[GGA-PBEsol] asymmetric 44.4° grain boundary (1 -11 5)/(-1 -1 1) (Σ21) in fcc Cu (remark: not checked against measurements): γGB = 0.96 J/m^2
[RPBE] the asymmetric 60° grain boundary (1 2 0)/(-1 5 0) in C54 TiSi2, with a the shortest axis and c the longest (remark: not checked against measurements): γGB = 0.86 J/m^2
[r²SCAN] Σ59 (553)[1-10] symmetric tilt grain boundary in fcc Rh (remark: this method missed its lab check): γGB = 1.298 J/m^2, excess volume per unit area = 0.27 angstrom
[GGA-PBEsol] the Σ31 (7-32)[11-2] symmetric tilt grain boundary in bcc Nb (remark: the same calculation in r2SCAN missed its lab check): γGB = 1.125 J/m^2
[r²SCAN] the Σ9 (552)/(-1-12)[1-10] asymmetric tilt grain boundary in CsCl-type RuAl (remark: not checked against measurements): γGB = 1.738 J/m^2, excess volume per unit area = 0.34 angstrom
[RPBE] the asymmetric 56° grain boundary (5 -1 2)/(2 -1 -1) in FeB-type TiSi (remark: not checked against measurements; a lower structure may exist): γGB = 1.41 J/m^2
[GGA-PBEsol] symmetric Σ17 (334) [1-10] tilt grain boundary in face-centered cubic iridium (remark: the same calculation in r2SCAN missed its lab check): γGB = 1.528 J/m^2
[GGA-PBEsol] Σ7 (111) twist grain boundary in fluorite NiSi2 (remark: not checked against measurements): γGB = 0.806 J/m^2
[RPBE] asymmetric Σ3 (77-5)/(-1 -1 11) tilt boundary about [1-10] in rock-salt-structured TiN (remark: not checked against measurements): γGB = 2.064 J/m^2
[GGA-PBEsol] the asymmetric 52.2° grain boundary (5 -11 3)/(-5 -9 7) (Σ31) in fcc Al (remark: not checked against measurements; sensitive to the k-points): γGB = 0.5 J/m^2
[r²SCAN] Σ3 (112)[1-10] symmetric tilt grain boundary in bcc Mo (remark: this method missed its lab check): γGB = 0.627 J/m^2, excess volume per unit area = 0.07 angstrom
[r²SCAN] the Σ9 (114)[1-10] symmetric tilt grain boundary in fcc Au (remark: this method missed its lab check; a lower structure may exist; may depend on the cell's size): γGB = 0.273 J/m^2, excess volume per unit area = 0.15 angstrom
[GGA-PBEsol] Σ57 [-111](871) symmetric tilt GB in body-centered cubic tantalum (remark: the same calculation in r2SCAN missed its lab check; may depend on the cell's size): γGB = 0.949 J/m^2
[GGA-PBEsol] Σ37 (743)[-111] symmetric tilt grain boundary in CsCl-type RhAl (remark: not checked against measurements; may depend on the cell's size): γGB = 1.222 J/m^2
[RPBE] Σ43 (335)[1-10] symmetric tilt grain boundary in bcc W (remark: the same calculation in r2SCAN missed its lab check): γGB = 1.897 J/m^2
[r²SCAN] (31-43) TB in hcp-Re (remark: this method missed its lab check): γGB = 1.615 J/m^2, excess volume per unit area = 0.21 angstrom
[r²SCAN] the Σ19 (331)[1-10] symmetric tilt grain boundary in diamond-cubic C (remark: not checked against measurements): γGB = 1.837 J/m^2, excess volume per unit area = 0.06 angstrom
[RPBE] the asymmetric 35.4° grain boundary (1 -4 1)/(-11 -4 5) (Σ27) in fluorite CoSi2 (remark: not checked against measurements; may depend on the cell's size): γGB = 1.17 J/m^2
[r²SCAN] (307) symmetric tilt boundary with tilt axis [010] in C11b WSi2 (remark: not checked against measurements): γGB = 1.777 J/m^2, excess volume per unit area = 0.17 angstrom
[GGA-PBEsol] Σ59 (7-13)[11-2] symmetric tilt grain boundary in rock-salt ZrN (remark: not checked against measurements): γGB = 2.514 J/m^2
[GGA-PBEsol] the (-211) twin boundary in monoclinic ZrO2 (remark: not checked against measurements; a lower structure may exist): γGB = 1.302 J/m^2
[RPBE] the (31-41) twin boundary in WC-type TaN (remark: not checked against measurements): γGB = 2.736 J/m^2
[GGA-PBEsol] (312) twin boundary in NiSi with the MnP structure (remark: not checked against measurements; a lower structure may exist): γGB = 1.060 J/m^2
[r²SCAN] asymmetric 35.4° grain boundary (1 -4 1)/(-11 -4 5) (Σ27) in L12 Al3Li (remark: not checked against measurements): γGB = 0.65 J/m^2
[GGA-PBEsol] the Σ7 (111) twist grain boundary in rock-salt MgO (remark: not checked against measurements): γGB = 1.387 J/m^2
[r²SCAN] asymmetric 45.0° grain boundary (4 -4 1)/(-1 -14 10) (Σ99) in CsCl-type NiAl (remark: not checked against measurements): γGB = 1.38 J/m^2
[HSE] the Σ3 (112)[1-10] symmetric tilt grain boundary in diamond-cubic Ge (remark: not checked against measurements): γGB = 0.330 J/m^2
[RPBE] asymmetric 40° grain boundary (8 -5 2)/(1 -3 1) in L10 TiAl (remark: not checked against measurements; sensitive to the k-points): γGB = 1 J/m^2
[HSE] Σ5 (310)[001] symmetric tilt grain boundary in diamond-cubic Si (remark: not checked against measurements): γGB = 0.402 J/m^2
[r²SCAN] the (10-12)[1-210] symmetric tilt grain boundary in hcp Ti (remark: this method missed its lab check): γGB = 0.379 J/m^2, excess volume per unit area = -0.05 angstrom
[r²SCAN] Σ3 (111)[1-10] symmetric tilt grain boundary (coherent twin) in fcc Ag (remark: this method missed its lab check): γGB = 0.007 J/m^2, excess volume per unit area = 0.01 angstrom
[RPBE] Σ9 (552)/(-1-12)[1-10] asymmetric tilt grain boundary in CsCl-type IrAl (remark: not checked against measurements): γGB = 1.391 J/m^2